Crystal & Symmetry & System & Functional & Result \\
\hline
vanadium aluminium carbide (V$_2$AlC) & R-3m, no. 166 & with the lattice vectors of Ti$_2$AlC & PBEsol+DMFT & largest persistent d-electron local moment in the paramagnet 0.288 μ_B; highest instantaneous on-site magnetic moment of the d electrons 1.851 μ_B; quasiparticle mass enhancement 1.306 \\
Al$_2$Ga$_2$In$_3$P$_7$ & I-4m2, no. 119 & - & GFN1-xTB (tight binding) & B$_0$ 71 GPa \\